DFT results

| Crystal | Space group | Method | Remark | Result |
|---|---|---|---|---|
| ZrNi$_{2}$Al$_{5}$ | I4/mmm | r2SCAN with spin–orbit coupling | not checked against measurements | ħ²ω_p² (Drude, E ∥ a) 22.2 eV²; squared Drude plasma frequency (ħω_p)² along c 8.01 eV² |
| MnP-type PdSi | Pnma | r2SCAN with spin–orbit coupling | not checked against measurements | ħ²ω_p² (Drude, E ∥ a) 37.1 eV²; (ħω_p,b)² 27.2 eV²; squared Drude plasma frequency (ħω_p)² along c 24.2 eV² |
| gamma-titanium aluminide | P4/mmm | r²SCAN | not checked against measurements | ħ²ω_p² (Drude, E ∥ a) 27.1 eV²; squared Drude plasma frequency (ħω_p)² along c 21.2 eV² |
| D022 VNi$_{3}$ | I4/mmm | PBEsol | not checked against measurements | ħ²ω_p² (Drude, E ∥ a) 14.9 eV²; squared Drude plasma frequency (ħω_p)² along c 14.9 eV² |
| L12 HfIr$_{3}$ | - | r²SCAN | not checked against measurements | squared intraband plasma frequency in energy units, ħ²ω_p² 36.1 eV² |
| Au$_{2}$Be | I4/mmm | PBEsol | not checked against measurements | ħ²ω_p² (Drude, E ∥ a) 72.7 eV²; squared Drude plasma frequency (ħω_p)² along c 72.5 eV² |
| Nb$_{3}$Be$_{2}$ | P4/mbm | PBEsol | not checked against measurements | ħ²ω_p² (Drude, E ∥ a) 15.4 eV²; squared Drude plasma frequency (ħω_p)² along c 27.0 eV² |
| L12 Mg3In | Pm-3m | r2SCAN with spin–orbit coupling | not checked against measurements | squared intraband plasma frequency in energy units, ħ²ω_p² 59.3 eV² |